rhombohedral SbScSe₂Te (space group R3m, No. 160) / PBE+D3(BJ) / lowest Γ-point phonon frequency excluding acoustic modes (imaginary reported as negative): 51.83 1/cm
MgSc2S4 (space group Fd-3m), started as I41/amd / GGA-PBEsol / lowest Γ-point phonon frequency excluding acoustic modes (imaginary reported as negative): 86.54 1/cm
rhombohedral AsCdCs₄P (space group R3m, No. 160) / GGA-PBEsol / lowest Γ-point phonon frequency excluding acoustic modes (imaginary reported as negative): 28.20 1/cm
trigonal InN₂Sc (space group P3m1, No. 156) / LDA / lowest Γ-point phonon frequency excluding acoustic modes (imaginary reported as negative): 84.32 1/cm
rhombohedral Si₃Sn (space group R3m, No. 160), -1.5% [0001] uniaxial strain / RPBE / lowest Γ-point phonon frequency excluding acoustic modes (imaginary reported as negative): 77.45 1/cm
tetragonal BaO₆SnSrTi (space group I4̄, No. 82) / SevenNet-l3i5 (machine-learned potential) / lowest Γ-point phonon frequency excluding acoustic modes (imaginary reported as negative): 18.11 1/cm
trigonal Co₁₀Fe₃Pt (space group P3m1, No. 156) / SevenNet-l3i5 (machine-learned potential) / lowest Γ-point phonon frequency excluding acoustic modes (imaginary reported as negative): 34.47 1/cm
monoclinic CuGaO₄Si (space group Cc, No. 9) / r²SCAN / lowest Γ-point phonon frequency excluding acoustic modes (imaginary reported as negative): 79.98 1/cm
β-NaS, +0.5% [0001] uniaxial strain / GGA-PBE / lowest Γ-point phonon frequency excluding acoustic modes (imaginary reported as negative): 64.01 1/cm
tetragonal CuO₆ScZr₂ (space group I4̄2m, No. 121) / SevenNet-l3i5 (machine-learned potential) / lowest Γ-point phonon frequency excluding acoustic modes (imaginary reported as negative): -238.9 1/cm
Li4CuFeO4 (space group P2/m) / MACE-MPA-0 (machine-learned potential) / lowest Γ-point phonon frequency excluding acoustic modes (imaginary reported as negative): 96.64 1/cm
orthorhombic HfSi₄TiV₂ (space group Pmmm, No. 47) / PET-MAD-S 1.6 (machine-learned potential) / lowest Γ-point phonon frequency excluding acoustic modes (imaginary reported as negative): -69.66 1/cm
tetragonal C₂HfZr (space group P4/mmm, No. 123), -2.4% [001] uniaxial strain / PET-MAD-S 1.6 (machine-learned potential) / lowest Γ-point phonon frequency excluding acoustic modes (imaginary reported as negative): 169.9 1/cm
AgCuAl2 (space group P2/m), +1.2% biaxial strain in the (001) plane / PET-OMAD-S (machine-learned potential) / lowest Γ-point phonon frequency excluding acoustic modes (imaginary reported as negative): 72.07 1/cm
orthorhombic HfMoNbO₈V (space group Pmmm, No. 47) / PET-OMat-S (machine-learned potential) / lowest Γ-point phonon frequency excluding acoustic modes (imaginary reported as negative): -478.0 1/cm
HfSSe (space group P3m1), +1.5% uniaxial strain along [1-100] / rev-vdW-DF2 / lowest Γ-point phonon frequency excluding acoustic modes (imaginary reported as negative): 100.0 1/cm